DFT results

r2SCAN with half a core hole predicts that an O atom (neighbours Zn at 1.94 Å (which has 5 O), Zn at 2.06 Å (4 O), In at 2.08 Å (5 O), In at 2.17 Å (5 O)) in InGaZnO4 in the amorphous state (defect-free, quenched sample 1, 1 eV broadening, energy scale calibrated to ZnO's measured peak) (remark: not checked against measurements; a learned potential made the glass) has an O K-edge absorption cross section at the 1st of 3 peaks of 0.88 Mb, a peak absorption cross section at the oxygen K edge (2nd peak out of 3) of 0.90 Mb and an O K-edge XANES peak cross-section (peak 3 of 3) of 0.97 Mb.